DFT results

YZrC2 [P4/mmm]
functional: r²SCAN
ΔHf: -0.55 eV atom⁻¹

ZnReO3 [R-3]
functional: GGA-PBEsol
ΔHf: -1.38 eV atom⁻¹

Y2AlAg [Fm-3m]
functional: HSE
ΔHf: -0.44 eV atom⁻¹

purple plague (AuAl2) [Fm-3m]
functional: GGA-PBEsol
ΔHf: -0.46 eV atom⁻¹
experimental value: formation enthalpy -30.2 kcal/mol (298 K)

orthorhombic InSb2Zr [Amm2]
functional: r²SCAN
ΔHf: -0.43 eV atom⁻¹

tetragonal AlBHfTi2 [P4/mmm]
functional: r²SCAN
ΔHf: -0.43 eV atom⁻¹

tetragonal NbW3 [P4/mmm]
functional: RPA@r2SCAN
ΔHf: -0.05 eV atom⁻¹

tetragonal Cl2F2PbRb2 [I4/mmm]
functional: GGA-PBEsol
ΔHf: -2.12 eV atom⁻¹

Cu3Ag [P-6m2]
functional: WC
ΔHf: 0.11 eV atom⁻¹

trigonal Cu3KSSe [P3m1]
functional: PET-OMAD-S (machine-learned potential)
ΔHf: -0.42 eV atom⁻¹

TiPSe [Immm]
functional: r²SCAN
ΔHf: -1.06 eV atom⁻¹

monoclinic HgMgSe2 [C2/m]
functional: GGA-PBEsol
ΔHf: -0.64 eV atom⁻¹

trigonal HfS6Sn2 [P-31m]
functional: rVV10
ΔHf: -0.83 eV atom⁻¹

rhombohedral AsGa4PSb2 [R3m]
functional: HSE
ΔHf: -0.30 eV atom⁻¹

LaAu4In [F-43m]
functional: GGA-PBEsol
ΔHf: -0.50 eV atom⁻¹

Au3In2Sn [R32]
functional: r²SCAN
ΔHf: -0.10 eV atom⁻¹